{"formula": "rhombohedral Co₃Sn₂AgIn₂", "sg": "R3m", "case": "at the lattice parameters of Co₃Ni₂AgIn₂", "xc": "hybrid DFT (HSE06)", "calculated band-gap energy [eV]": 0.0}
{"formula": "tetragonal CaRuO₄", "sg": "I4₁/amd", "case": "-2% biaxial strain parallel to (001)", "xc": "hybrid DFT (HSE06)", "calculated band-gap energy [eV]": 2.4}
{"formula": "RbIBr2", "sg": "R-3m", "xc": "hybrid DFT (HSE06)", "calculated band-gap energy [eV]": 3.1}
{"formula": "cubic Rb₂MgCdF₆", "sg": "Fm3̄m", "case": "+2% biaxial strain parallel to (001)", "xc": "r²SCANh", "calculated band-gap energy [eV]": 6.8}